First-principles data

We ran r²SCAN on an O vacancy with 2 N in place of 2 O beside it near the interface of Al2O3 on Al0.25Ga0.75N(0001) (0.8 Å into amorphous Al2O3 from interface 1 (Ga face, (0001), of Al0.25Ga0.75N)) (remark: one site in one model; the glass itself may hold the carrier; the same calculation in HSE06 missed its lab check) and found that its Fermi level position above the Al0.25Ga0.75N VBM where the stable charge state changes between +1 and 0 is 0.87 eV. We ran r²SCAN on near-interface V_O, SiO2 on the polar faces of Al0.25Ga0.75N (1.0 Å into a-SiO2 from interface 1, where SiO2 meets the metal-polar (0001) face of Al0.25Ga0.75N) (remark: one site in one model; a metastable level in HSE06; includes a wider rearrangement of the stack; the same calculation in HSE06 missed its lab check) and found that its Fermi level position above the Al0.25Ga0.75N VBM where the stable charge state changes between +2 and +1 is 2.01 eV. We ran TASK on near-interface V_Al, Si3N4 on the polar faces of Al0.25Ga0.75N (1.4 Å into Al0.25Ga0.75N from interface 2, N-polarity (000-1) face of Al0.25Ga0.75N touching Si3N4, 4 bonds to N) (remark: one site in one model; a metastable level in HSE06; includes a wider rearrangement of the stack; a broken-symmetry spin state; the same calculation in HSE06 missed its lab check) and found that its Fermi level position above the Al0.25Ga0.75N VBM where the stable charge state changes between +1 and 0 is 1.30 eV and its Fermi level position above the Al0.25Ga0.75N VBM where the stable charge state changes between 0 and -1 is 1.41 eV.